Q: What does LDA give for Ge5MoRh4 (P4/mmm)?
A: The formation energy is -0.3 eV/atom.

Q: What does r2SCAN give for cubic PtIn$_{4}$ (Im-3m)?
A: The formation energy is -0.2 eV/atom.

Measurements on CoSi2 (Fm-3m) find a formation enthalpy of -103 kJ/mol.
Q: What does OFR2 give for orthorhombic CoSi$_{2}$ (Pnnm)?
A: The formation energy is -0.2 eV/atom.

Task: estimate the r2SCAN result for tetragonal CaWS$_{4}$ (I4$_{1}$/a).
Answer: formation energy -1.1 eV/atom

Task: estimate the r2SCAN result for tetragonal TaTiAlMo$_{5}$ (I4mm).
Answer: formation energy -0.1 eV/atom

Task: estimate the LDA result for Ba3Mg3In2Ga (P-62m).
Answer: formation energy -0.4 eV/atom

Q: What does HSE06 give for trigonal Hf$_{2}$Pt$_{2}$SSe$_{7}$ (P3m1) (remark: doubtful: it includes the strain energy of another functional's geometry)?
A: The formation energy is -1.0 eV/atom.

Q: What does LDA give for monoclinic Li$_{2}$YAsO$_{4}$ (P2/m) (remark: doubtful: it includes the strain energy of another functional's geometry)?
A: The formation energy is -2.3 eV/atom.

Q: What does HSE06 give for tetragonal Ca$_{2}$LaInSi (I4mm) (remark: doubtful: it includes the strain energy of another functional's geometry)?
A: The formation energy is -0.4 eV/atom.

Q: What does HSE06 give for trigonal Ba$_{3}$SrSn$_{2}$O$_{6}$ (P-3m1)?
A: The formation energy is -2.3 eV/atom.

Task: estimate the r2SCAN result for orthorhombic ZnHg$_{3}$Se$_{2}$Te$_{2}$ (Cmm2).
Answer: formation energy -0.3 eV/atom

Task: estimate the r2SCAN result for hexagonal Cd$_{4}$Pd$_{2}$GaAl (P-6m2).
Answer: formation energy -0.3 eV/atom